We ran r²SCAN on a neutral K vacancy (site 2 of 3) in K3AlO3 (C2/m) (28-atom cell) and found that its average displacement of first-nearest-neighbor atoms away from the defect site is 0.167 Å and its maximum host-atom displacement is 0.318 Å.